V₃Pd₂H₃ in I4/mmm, tetragonal
functional: DFT-PBE
crystallographic density Dx: 7.89 g/cc
formation energy with respect to competing phases: 55 meV per atom
cohesive energy (E_coh): 3.97 eV/atom
density of states at the Fermi level: 0.89 per eV per atom

(SOCl₂)(PO₂Cl₃) in Cm, monoclinic
functional: r2SCAN+D4
formation energy from the elements: -0.88 eV/atom

Li₂MoN₂ in P3̄m1, trigonal
functional: hybrid DFT (HSE06)
maximum local magnetic moment: 0.17 Bohr magnetons
magnetization: 0.09 T

potassium hexafluorocobaltate(III) in I4/m, tetragonal
functional: r2SCAN+U
average volume per atom: 16.2 Å3/atom